First-principles data

DFT (PBEsol) run on Al3Nb (I4/mmm), randomly placed Al vacancies, D022 structure, 6.2 per 100 lattice sites, or 8% of the Al sites finished: typical distance from Nb to the nearest Nb = 3.75 Å, typical distance from Nb to the nearest Al = 2.66 Å, typical distance from Al to the nearest Al = 2.68 Å
B3LYP-D4/C-PCM run on first transition state in the aqueous cleavage of the Si-C bond of SiF3-CH3 (a cluster model of a low-k organosilicate) by OH⁻, 3 further explicit waters, etchant at 1 mol/L, associative path; at this point: Si-O forms and H transfer finished: Si-C distance (bond to the leaving group) = 1.820 Å, magnitude of the imaginary frequency = 42 cm-1, Si-O distance (forming bond) = 2.952 Å, angle between the forming bond and the bond to the leaving group = 80 degrees
r2SCAN meta-GGA run on wurtzite-phase Ga₀.₇₅Sc₀.₂₅N in which 2.08% vacancies on the cation sublattice are compensated by 2.08% vacancies on the nitrogen sublattice, stress-free, one quasi-random Ga35Sc12N47 cell, uniform polarization reversal through the layered hexagonal structure (remark: not checked against measurements) finished: switching barrier = 257.3 meV per formula unit, energy of the reversed state relative to the start, with the dopants left in place = 7.9 meV per formula unit
PBE0-D3(BJ)//ωB97X-D3(BJ) run on gaseous NI2, name: nitrogen diiodide (remark: not checked against measurements; a ground state's spin is unsure) finished: adiabatic ionization energy = 8.84 eV
HSE06 ΔSCF run on SiO2 on Si(001) under 1.5% biaxial tension, Si atom (bonded to 1 O at 1.68 Å and 3 Si at 2.33 to 2.40 Å; 2.0 Å into the Si from the interface) in a stack (remark: atoms' shifts narrowly missed their lab check; one small model of the interface; the frozen core made Si's shifts 12% too large in test molecules) finished: core-level Si 2p binding-energy shift (relative to the mean line inside the Si) = 0.73 eV
optB88-vdW//rev-vdW-DF2 run on reaction Co(cyclo[C(CHCH3)CHCHCHCH])(EtCp)* → Co(EtCp)* + cyclo[C(CHCH3)CHCHCHCH]* on Al/Co-terminated CoAl(110) (remark: the same calculation in rev-vdW-DF2 missed its lab check; no saddle, as the path falls straight to the products; the top lies below the separated reactants or products) finished: energy of the proposed path's top above the adsorbed reactant = -0.08 eV
r2SCAN meta-GGA run on amorphous Ga-Zn oxide (Ga:Zn = 1:1), O atom (bonded to 3 Zn; 3.37 Å from the defect) at an O vacancy (charge +2; the missing O was bonded to 1 Ga and 3 Zn; nearest metals Zn at 2.0 Å, Zn at 2.3 Å, Zn at 2.5 Å, Ga at 3.2 Å and Ga at 3.2 Å) (remark: not checked against measurements; a learned potential made the glass; includes a lasting rearrangement of the glass; without the cell's charged background, about 0.2 eV higher per unit of positive charge; with the core hole its sign may differ) finished: initial-state O 1s binding-energy shift (relative to its element's mean in the defect-free film) = 0.18 eV, initial-state O 1s binding-energy shift (relative to the same atom without the defect) = 0.59 eV
r2SCAN on r2SCAN+rVV10 geometries run on (2×1)-reconstructed Ge(100) surface with one Ge–OH and one Ge–H per dimer, all Ge–OH on the same side of the row, Hf atom (in C6H18HfN3; bonded to 3 N, and to O of the surface) of the adsorbed product of the step O-H* + Hf(NMe2)4 → O-Hf(NMe2)3* + HNMe2, coverage 0.78 per nm² (remark: the product may have lower forms) finished: Bader charge of Hf (ground state) = 2.37 e, Bader charge of Hf (with the core hole, counting its charge) = 2.39 e, adsorbate's gain of Bader electrons with the core hole (which overstates the charge transfer) = 0.27
r2SCAN meta-GGA run on substitutional hydrogen on an oxygen site, H_O, in amorphous indium gallium zinc oxide (In:Ga:Zn = 1:3:6), charge -1, with H bonded to Zn at 1.61 Å, Zn at 1.80 Å, and 2.60 Å from the nearest O (remark: a learned potential made the glass; this method's wavenumbers just missed their lab check) finished: highest harmonic wavenumber of H = 1578 cm-1, Bader charge of H = -0.43 e
B2GP-PLYP-D3(BJ)//ωB97X-D3(BJ) run on gas-phase ion-pair formation e⁻ + GaBr3(PMe3) → GaBr3⁻ + PMe3⁺ + e⁻ (remark: not checked against measurements) finished: thermochemical threshold energy at 0 K = 7.36 eV
r2SCAN on HSE06 geometries run on aluminum nitride, substitutional carbon impurity at the aluminum site, charge -2, spin 1/2, about Cs symmetry, nucleus: N with 4 Al at 1.83 to 1.89 Å, 2.75 Å from the atom with the most spin (remark: this charge is never the stable one; in a test radical the isotropic part was over 25% off the all-electron value) finished: isotropic ¹⁴N hyperfine coupling a = 8.04 MHz, axial ¹⁴N hyperfine coupling b (A∥ = a + 2b) = 1.25 MHz
r2SCAN ΔSCF on r2SCAN+rVV10 geometries run on bare TiN (100) substrate, C atom (bonded to 3 H and Al, and to Ti of the surface) of intact adsorbed AlMe2Cl, coverage 0.86 per nm² (remark: not checked against measurements) finished: core-level C 1s binding-energy shift (relative to C bonded to 3 H and Al in gaseous AlMe2Cl, after adding the adsorbate-free surface's work function) = -2.71 eV, initial-state part of the C 1s shift (relative to C bonded to 3 H and Al in gaseous AlMe2Cl, after adding the adsorbate-free surface's work function) = -0.58 eV, final-state (screening) part of the C 1s shift (relative to C bonded to 3 H and Al in gaseous AlMe2Cl, after adding the adsorbate-free surface's work function) = -2.13 eV